Calculations on a sheet of Ge2Bi2Se5 (+1% biaxial strain in its plane) with sX-LDA (remark: doubtful: the cell may not be fully relaxed) yield a calculated direct gap Eg,dir of 1.029 eV.